Computed values

regular Si atom (as a self-trapping site) near the interface of La-doped HfO2/SiO2 on Si(001), 0.6 Å from interface 2 (first SiO2/HfO2 interface), on the a-HfO2 side, 4 O in the site's coordination shell
functional: HSE06 hybrid DFT
remark: one site in one model; shallow levels aren't counted
stable defect charge state q from VBM to CBM of Si: 0.00 e

N on Si's site with added H near the interface of SiO2 on Si(001) (model 3), 0.8 Å into the amorphous SiO2 from interface 1
functional: r2SCAN meta-GGA
remark: one site in one model; shallow levels aren't counted
stable defect charge state q from VBM to CBM of Si: 0.00 e

a Si dangling bond (backed by three Si) with added OH near the interface of Al2O3 on Si(001), 0.6 Å into the Si from interface 2, the lower (001) face of Si against Al2O3
functional: HISS
remark: one site in one model; shallow levels aren't counted; a lower structure may be missing; its depth differs with its charge
stable defect charge state q from VBM to CBM of Si: 0.00 e

B on Si's site with added H near the interface of Si4O5N2 on Si(001), 1.1 Å into the Si from interface 1
functional: HSE06 hybrid DFT
remark: one site in one model; shallow levels aren't counted
stable defect charge state q from VBM to CBM of Si: 0.00 e

an N vacancy with added F near the interface of Si3N4 on Si(001), 3.7 Å into the amorphous Si3N4 from interface 1
functional: TASK
remark: one site in one model; shallow levels aren't counted
stable defect charge state q from VBM to CBM of Si: 0.00 e